Formula & Space group & System & Theory & Remark & Result \\
\hline
β-Si3N4 & P63/m & Al on Si's site next to a vacancy of N, charge 0, on the N site with 3 Si at 1.73 Å, atom: Al with 3 N at 1.81 Å, part of the defect & r²SCAN ΔSCF & such values missed their lab check, which had only other elements & Al 2p BE shift referenced to the aluminum-on-silicon defect with charge -1 1.27 eV; initial-state contribution to the Al 2p core-level shift relative to substitutional Al on the Si site in charge state -1 1.56 eV; core-hole screening contribution to the Al 2p binding-energy shift with respect to substitutional Al_Si with charge -1 -0.29 eV \\
rock-salt MgO with 1 Be for Mg in 16 formula units & - & (001) film at -2% biaxial strain, space group Cm, pseudocubic axes a ≤ b & r²SCAN+rVV10 & not checked against measurements; includes local shifts around the defects & polar displacement parallel to a averaged over magnesium sites 0.012 Å; mean polar displacement Δ_Mg along b 0.012 Å; average polar displacement of Mg along c 0.020 Å; ionic polarization P_ion (nominal charges) 10.1 μC cm⁻² \\
vacancy of Mo beside O on S's site in free-standing monolayer 2H-MoS2 & - & - & hybrid DFT (HSE06) & a charge is only barely stable & highest accessible stable charge state q 1 e; minimum stable defect charge q_min -2 e \\
Pt2CuIn & P4/mmm & r2SCAN structure & r²SCAN + Boltzmann transport with a constant mean free path & not checked against measurements & transverse ordinary magnetoresistance Δρ/ρ0 (three-axis mean, B × mean free path = 100 T·nm) 2.2 %; transverse ordinary magnetoresistance Δρ/ρ0 (three-axis mean, B × mean free path = 1000 T·nm) 57 %; orbital Δρ∥/ρ0 averaged over three axes at Bℓ = 100 T·nm 0.96 %; orbital Δρ∥/ρ0 averaged over three axes at Bℓ = 1000 T·nm 21 % \\
amorphous SiO2 film surface with an areal OH density of 4.1/nm² & - & reaction Mo(CO)6 → Mo(CO)5* + CO at a full inhibitor layer of butyltrihydroxysilane (bound by Si(nBu)(OH)3 + H* → SiC4H11O2* + H2O; 2.8 per nm²), slab cell with a surface area of 1.45 nm² & optB88-vdW//r²SCAN+rVV10 & not checked against measurements; from a constrained structure, not a true saddle; one patch of a glass that a learned potential made; the slab has a lower form & transition-state energy relative to the separated reactants 0.95 eV; Ea from the adsorbed state 1.86 eV; shift of the transition-state energy by the inhibitor, inhibited less uninhibited surface, each at its best site 0.81 eV \\
freestanding corundum-type Al2O3 (α phase, R-3c) nanosheet with (10-10) faces and a thickness of 12 cation layers & - & top and bottom surfaces each with 3 HF added per 62 Å², Miller indices of the 4.8 × 4.8 × 13.0 Å cell & r²SCAN+rVV10 & not checked against measurements & surface stress along the 4.75 Å cell edge (tensile positive) 0.19 N/m; surface stress perpendicular to the 4.75 Å cell edge (tensile positive) 1.24 N/m; magnitude of the surface shear stress along the 4.75 Å cell edge 0.44 N/m \\
gaseous Ni(CH3N(CH3)CH2CH(CH2)O)(dmap) & - & dmap: 1-dimethylamino-2-propoxide & r²SCAN-D4//ωB97X-D3(BJ) & - & energy of the quartet relative to the doublet 24.3 kJ/mol \\
freestanding (110)-oriented monoclinic HfO2 (P21/c) thin film with a thickness of 8 cation layers & - & 1 HF(ads) per side per cell, cell area 38 Å² & r²SCAN+rVV10 & not checked against measurements; sensitive to the arrangement of H; the k-mesh can miss a band edge & bulk-referenced electron affinity (average of the two surfaces) 3.20 eV \\
one Sb atom on a perfect, vacancy-free 1T-PtS2 ML sheet (freestanding) & - & adsorption configuration, supercell of 48 atoms excluding the adatom & r²SCAN+rVV10 & - & HOMO energy referenced to vacuum at the atom-bearing face -5.62 eV; ε_LUMO relative to E_vac on the atom's side -4.95 eV \\
amorphous 3:2:1 indium-gallium-zinc oxide & - & Zn atom (neighbours O at 1.94, 2.02, 2.02 and 2.03 Å; nearest metal In at 3.08 Å), defect-free, melt-quenched sample 1 & DFT (r2SCAN) & not checked against measurements; a learned potential made the glass & ΔEB(Zn 1s, initial state) with respect to the pristine-film Zn average 0.05 eV \\
the reaction HCOOH* → COOH* + H* on Mo(110) precovered with 5.3 Br per nm² & - & 1.12 nm² cell & optB88-vdW//rev-vdW-DF2 & not checked against measurements; the layer rearranges into a higher form than its reference, and a lower one may exist & reaction energy relative to isolated adsorbed species, without coadsorbate interactions -0.52 eV \\
low-density non-crystalline InGaZnO4 (mass density 5.24 g/cm³) & - & O atom (bonded to 1 In, 1 Ga and 1 Zn; 3.08 Å from the defect) at an O vacancy holding one H (charge -1; as H on metal; the missing O was bonded to 1 Ga and 2 Zn; nearest metals Zn at 1.6 Å, Ga at 1.7 Å, Zn at 2.1 Å, Zn at 2.8 Å and Zn at 3.7 Å) & DFT (r2SCAN) & not checked against measurements; a learned potential made the glass; it may ionize in a larger cell; metals trap two of the electrons, and in HSE06 such forms are almost never as stable as charge +1; without the cell's charged background, about 0.2 eV higher per unit of positive charge; with the core hole its sign may differ & ΔEB(O 1s, initial state) with respect to the pristine-film O average -0.44 eV; ΔEB(O 1s, initial state) with respect to the same site in the defect-free cell 0.02 eV \\
the gas-phase reaction Ti(C5Me5)(OMe)3 → Ti(C5Me5)(OMe)2 + OMe & - & - & ωB97M(2)//PBE0-D3(BJ) & not checked against measurements & bond-breaking enthalpy at 298 K 367.5 kJ mol⁻¹ \\
a proton bound to O at the head-to-tail 90° domain wall on (011) in polar orthorhombic (Pca21) HfO2 & - & a twin that exchanges b and c, by the operation (a,c,b), charge +1, defect at (0.25, 0.75, 0.75) of the non-polar parent's cell, 3-fold O site, one defect per 74 Å² of wall, wall moving with oxygen staying in its cation tetrahedron & r²SCAN on r²SCAN+rVV10 geometries & not checked against measurements & domain-wall motion barrier without the defect, for the same wall area 0.064 eV \\
amorphous 3:1:2 indium-gallium-zinc oxide & - & In atom (bonded to 5 O; 2.92 Å from the defect) at an O vacancy (charge 0; the missing O was bonded to 3 In and 1 Zn; nearest metals Zn at 1.6 Å, In at 1.9 Å, In at 2.5 Å, In at 2.9 Å and In at 3.1 Å) & DFT (r2SCAN) & not checked against measurements; a learned potential made the glass; it may ionize in a larger cell; with the core hole its sign may differ & ΔEB(In 1s, initial state) with respect to the pristine-film In average 0.28 eV; ΔEB(In 1s, initial state) with respect to the same site in the defect-free cell -0.04 eV \\
amorphous Al2O3 on amorphous In3GaZn2O8 & - & model's 15 O atoms bonded to three In and one Zn in the amorphous In3GaZn2O8 in a stack & PBEsol on HSE06 geometries & atoms' shifts narrowly missed their lab check; one small model of the interface & average initial-state oxygen 1s core-level binding energy shift with respect to the mean line position within the amorphous In3GaZn2O8 -0.01 eV; lowest initial-state O 1s BE shift with respect to the average line position inside the a-In3GaZn2O8 -0.48 eV; max. initial-state O 1s BE shift (vs. mean BE inside the a-In3GaZn2O8) 0.36 eV \\
gaseous BF3(NH3) & - & name: amminetrifluoroboron & ωB97X-D3(BJ) & - & central atom–ligand distance d(B–F) 1.375 Å; d(B–N) 1.684 Å; angle F-B-F 114 °; ∠F–B–N 104 ° \\
amorphous In-Ga oxide (In:Ga = 1:1) & - & O atom (bonded to 3 In and 1 Ga; to 4 In and 1 Ga without the defect; 2.62 Å from the defect) at an O vacancy holding one H (charge +1; as H on metal; the missing O was bonded to 4 In; nearest metals In at 2.2 Å, In at 2.3 Å, In at 2.4 Å, In at 2.5 Å and In at 3.7 Å) & LAK on r²SCAN geometries & such values missed their lab check; a learned potential made the glass & ¹⁷O C_Q 4.05 MHz \\
germanium atom replacing selenium in a free-standing 2H-MoSe2 monolayer & - & - & r²SCAN+rVV10 + SOC & such values missed their lab check & (1-/2-) level relative to the valence band maximum 1.84 eV; (1-/2-) level's depth below the conduction band minimum -0.38 eV; ε(-1/-2) − E_vac -3.64 eV \\
gas-phase WCl5⁺ production via e⁻ + WCl5(OH2) → WCl5⁺ + H2O + 2e⁻ & - & - & PBE0-D3(BJ)//ωB97X-D3(BJ) & not checked against measurements & reaction threshold energy from thermochemistry at 0 K 9.14 eV \\
gas-phase reaction Zr(MeCp)(NMe2)3 → Zr(MeCp)(NMe2)2 + NMe2 & - & - & a collision-limit estimate on PBE0-D3(BJ) & not checked against measurements & common logarithm of an upper bound on the high-pressure-limit rate constant in s⁻¹ at 200 °C -16.6; common logarithm of an upper bound on the high-pressure-limit rate constant in s⁻¹ at 300 °C -10.2; common logarithm of an upper bound on the high-pressure-limit rate constant in s⁻¹ at 400 °C -5.7 \\
otherwise clean (2×1)-Si(001) with a lone C atom right below the active site & - & reaction H* + H* → H2(g) (recombinative desorption) at neighbouring atoms of two dimers in one row (Si-H and Si-H), lateral cell area of 2.36 nm² & transition-state theory on r²SCAN+rVV10 & this method missed its lab check on barriers; a bare dimer is flat rather than buckled in some state; a state with two lone dangling bonds may have a lower, spin-polarized form & common logarithm of the reaction rate constant over the barrier (s⁻¹) at T = 400 °C -5.8; common logarithm of the reaction rate constant over the barrier (s⁻¹) at T = 600 °C -1.4; common logarithm of the reaction rate constant over the barrier (s⁻¹) at T = 800 °C 1.5; common logarithm of the reaction rate constant over the barrier (s⁻¹) at T = 1000 °C 3.4 \\
perovskite superlattice with SrTiO3 and BaTiO3 layered parallel to the (111) plane & - & period of 1 + 1 cation planes, relaxed to zero stress & DFT-PBEsol & not checked against measurements & formation energy relative to 0.5 perovskite SrTiO3 + 0.5 perovskite BaTiO3 37.6 meV per formula unit \\
reaction BOCH(CH2N(CH3)2)(CH3)* → dmap* + B* on Cu(111) & - & dmap: 1-dimethylamino-2-propoxide & RPBE//rev-vdW-DF2 & not checked against measurements & reaction energy relative to isolated adsorbed species, without coadsorbate interactions 2.43 eV \\